Ta2TiPt2Se10 (P1), neutral Pt vacancy (site 1 of 2), 30-atom cell by HSE06+D3(BJ) => density of states N(E) averaged over approximately E_F ± 0.4 eV 0.167 states/eV per atom
Y3AsSb2 (Fmmm) by HSE06 => density of states N(E) averaged over approximately E_F ± 0.4 eV 0.084 states/eV per atom, Hill-averaged shear modulus G_H 44.17 GPa, modulus of elasticity (Hill average) 109.0 GPa, Poisson's ratio (Hill) 0.234, longitudinal sound speed in the polycrystalline material 4.685 km/s, polycrystalline transverse sound velocity 2.761 km/s
YZnGa2 (P4/mmm), Lu_Y center, 1 of 8 replaced by r2SCAN+SOC => density of states N(E) averaged over approximately E_F ± 0.4 eV 0.313 states/eV per atom
ZrNi4Ga (F-43m), neutral V_Ga center, 24-atom host supercell by LDA => density of states N(E) averaged over approximately E_F ± 0.4 eV 0.822 states/eV per atom
4Ha-TaSe2, Ga_Ta center (site 1 of 3), 25% Ga doping by HSEsol => density of states N(E) averaged over approximately E_F ± 0.4 eV 0.539 states/eV per atom
Sc2Zr3TiNb2C8 (C2/m) by r2SCAN+rVV10 => density of states N(E) averaged over approximately E_F ± 0.4 eV 0.166 states/eV per atom, mixing energy relative to ScZr2NbC4 and ScTi2NbC4 in the Imma structure 16.56 meV atom⁻¹
VRu2Ga (P42/mmc) by PBEsol => density of states N(E) averaged over approximately E_F ± 0.4 eV 0.481 states/eV per atom
Ca3PdAg2 (P4/mmm), Pt_Pd center, 1 of 4 replaced by N12 => density of states N(E) averaged over approximately E_F ± 0.4 eV 0.564 states/eV per atom
CaScAu4Al2 (R-3m), Sn_Al center, 1 of 8 replaced by r2SCAN+D3(BJ) => density of states N(E) averaged over approximately E_F ± 0.4 eV 0.369 states/eV per atom
Fe5Ni6Si (C2/m), neutral V_Ni center (next to 6 Fe, 4 Ni and 2 Si), 24-atom host supercell by PBEsol => density of states N(E) averaged over approximately E_F ± 0.4 eV 0.874 states/eV per atom, DOS spin polarization near E_F -33.72 %, total spin magnetic moment of the cell 30.07 μ_B, maximum site-projected spin moment 2.545 μ_B
Mg4PdAg2 (R-3m), Pt_Ag center, 1 of 8 replaced by rev-vdW-DF2 => density of states N(E) averaged over approximately E_F ± 0.4 eV 0.327 states/eV per atom
WP2 (C2/m), Al substituting for W, 1 in 12 by HSE06 => density of states N(E) averaged over approximately E_F ± 0.4 eV 0.198 states/eV per atom